(0001)-oriented beta-Si3N4 with surface concentrations of 6.0 NH2/nm2 and 6.0 NH/nm2, reaction N-H* + Ge(NMe2)4 → N-Ge(NMe2)3* + HNMe2 (first ligand exchange), 1.50 nm² surface cell by r²SCAN+rVV10 => final length of the Ge-N bond formed in the reaction 1.83 Å